a defect-free single crystal of face-centered cubic Ag (tensile strain along the normal of (111), 0 K, laterally clamped with no shear, minimum cell that admits no slip) was studied in r2SCAN meta-GGA (remark: not checked against measurements), where its ideal tensile strength σ_max (peak normal stress) equals 13.0 GPa.
boron arsenide (F-43m) (stretched along [221], otherwise unconstrained) was studied in DFT (PBEsol) (remark: the same calculation in r2SCAN missed its lab check), where its ideal tensile strength (first maximum of the true stress) equals 30.1 GPa.